Formula	Symmetry	System	Functional	Average O 1s binding energy in the initial-state approximation [eV]	Maximum O 1s BE difference between sites (initial-state estimate) [eV]
hexagonal delafossite copper scandium oxide	-	element: O	r²SCAN, initial state alone	528.24	0.00
Ba6HfO8	Fm-3m	element: O	r²SCAN, initial state alone	525.99	0.04